First-principles data

compound	system	functional	remark	result
amorphous InGaZnO4 surface at a coverage of 6.9 OH per nm²	Cl atom (bonded to In of the surface; accepting an H bond from O) of reacted SiMe3Cl (split into C3H9Si (on O) and Cl (on In)), at a coverage of 0.86/nm²	r2SCAN+rVV10	one small patch, and a learned potential made the glass; the surface is metastable, as it has a lower form; other products may be lower	Cl–In bond length to the surface 2.44 Å; H···A distance as acceptor A in O–H···A 2.13 Å; vertical distance above the highest heavy atom of the adsorbate-free surface 0.6 Å
bare InP(110)	Cl atom (bonded to In of the surface) of the adsorbed product of the step MoO2Cl2 → MoO2Cl* + Cl*, coverage 0.68 per nm²	r2SCAN+rVV10	the product may have lower forms	Cl–In bond length to the surface 2.38 Å; vertical distance above the highest heavy atom of the adsorbate-free surface 1.7 Å